DFT results

Y3AlN (Pm-3m), interstitial F by PBEsol → binding energy of one added F atom 3.81 eV, volume that one added F atom takes up 5.2 Å³, change of the cell's net moment with one F atom added 0.00 μB
Ta₂Ge (Pnma), Fᵢ defect by r2SCAN → binding energy of one added F atom 0.84 eV, volume that one added F atom takes up 9.4 Å³, change of the cell's net moment with one F atom added 0.00 μB
Ta₄N₅ (I4/m), Fᵢ defect by LDA → binding energy of one added F atom 0.09 eV, volume that one added F atom takes up 5.3 Å³, change of the cell's net moment with one F atom added 0.00 μB
Hf₂GaC (P6₃/mmc), Fᵢ defect by r2SCAN → binding energy of one added F atom 3.57 eV, volume that one added F atom takes up 5.7 Å³, change of the cell's net moment with one F atom added 0.00 μB
CdBeTe₂ (Pna2₁), Fᵢ defect by r2SCAN+rVV10 (remark: may include the filling of a band) → binding energy of one added F atom 2.75 eV
Y₄HfN₅ (I4/m), Fᵢ defect by r2SCAN → binding energy of one added F atom 2.78 eV, volume that one added F atom takes up 13.8 Å³, change of the cell's net moment with one F atom added 0.00 μB
BaNi₁₂B₆ (R3̄m), Fᵢ defect by r2SCAN → binding energy of one added F atom 0.76 eV, volume that one added F atom takes up 11.1 Å³, change of the cell's net moment with one F atom added 0.00 μB
LaPd₂Al₁₀ (Fmmm), Fᵢ defect by MS2 → binding energy of one added F atom 2.99 eV, volume that one added F atom takes up 8.8 Å³, change of the cell's net moment with one F atom added 0.00 μB